First-principles data

Formula & Symmetry & Case & Method & First bright exciton energy (based on the HSE06 gap) [eV] \\
\hline
Cs$_{2}$ZrF$_{6}$ & P6$_{3}$mc & gap: HSE06 & the Bethe-Salpeter equation (on r2SCAN's bands, from HSE06's gap) & 5.97 \\